DFT results

formula  symmetry  system  method  result
N₃SrTi₂  Immm  (011) surface plane  RPBE  DFT (RPBE) adsorption energy for N* 0.13 eV
N₄₀Y₁₅Zr₂₂  R3̄m  -  r2SCAN  formation energy per atom -1.89 eV/atom